{"compound": "Sc2CuAl intermetallic", "space_group": "P4/mmm", "method": "HSE06", "elastic stiffness c33 [GPa]": 123.2, "elastic stiffness c44 [GPa]": 75.86, "Poisson's ratio from the Hill-averaged bulk and shear moduli": 0.241}
{"compound": "F1 Ge1 Sr1", "system": "(11-20) film, roughly 8 angstroms thick, using the ordered phase's crystallographic axes, outermost germanium atoms replaced by tin", "method": "BLYP", "E_vac − E_VBM [eV]": 2.92}
{"compound": "Hf2Ni4ZnAl intermetallic", "space_group": "P-3m1", "method": "PET-OMat-S (machine-learned potential)", "formation energy [eV per atom]": -0.55}
{"compound": "barium gallium aluminum silicide (Ba2GaAl4Si3)", "space_group": "P-4m2", "system": "neutral Ga on the Si site (4-fold site), relative to the pure elements, supercell of 40 atoms", "method": "r2SCAN", "formation energy E_f [eV]": -0.48}
{"compound": "Ca2MgRh3 intermetallic", "space_group": "P63/mmc", "method": "PBEsol", "formation energy [eV per atom]": -0.37}
{"compound": "C1 Cr2 La1 Si2", "space_group": "P4/mmm", "method": "PBEsol", "electronic DOS in a window of about ±0.4 eV centered on the Fermi energy [states/eV per atom]": 0.742}
{"compound": "CaZr2Pd9 intermetallic", "space_group": "P4/mmm", "system": "neutral missing Zr atom, supercell of 24 atoms", "method": "PBEsol", "electronic DOS in a window of about ±0.4 eV centered on the Fermi energy [states/eV per atom]": 0.744}
{"compound": "scandium indium sulfide (ScInS3)", "system": "neutral missing Sc atom in a sheet, supercell of 20 atoms", "method": "HSE06", "remark": "doubtful: the cell, or its vacuum, may be too small for this result", "average outward relaxation of the first-neighbor shell around the defect [Å]": 0.335, "maximum atomic displacement in the host lattice [Å]": 1.110}
{"compound": "Sc2IrCu intermetallic", "space_group": "P4/mmm", "system": "neutral Sc on the Ir site, relative to the pure elements, supercell of 32 atoms", "method": "HSE06", "remark": "doubtful: it includes the strain energy of another functional's geometry", "formation energy E_f [eV]": 3.61}
{"compound": "gold indium antimonide (Au5In6Sb4)", "space_group": "P1", "system": "neutral missing Au atom (site 4 of 5), relative to the pure elements, supercell of 30 atoms", "method": "PBEsol", "formation energy E_f [eV]": 0.80}
{"compound": "RhCo5Ni intermetallic", "space_group": "R3m", "method": "PET-OMat-S (machine-learned potential)", "Hill shear modulus [GPa]": 103.7, "VRH-averaged elastic modulus E [GPa]": 251.7, "elastic stiffness c11 [GPa]": 323.1, "elastic stiffness c12 [GPa]": 81.06, "elastic stiffness c13 [GPa]": 45.21, "elastic stiffness c33 [GPa]": 331.0}
{"compound": "gold indium antimonide (AuInSb)", "space_group": "P3m1", "system": "(11-20) surface plane, 10.1 Å thick", "method": "HSEsol", "vacuum work function [eV]": 4.58}